Simulation summary

| formula | space group | system | functional | strain energy [meV/atom] | shear component of the stress tensor [GPa] |
|---|---|---|---|---|---|
| Li$_2$TaNbO$_6$ | R3, rhombohedral | +1.12% [11-20]/[0001] shear strain | PBEsol | 0.311 | 0.878 |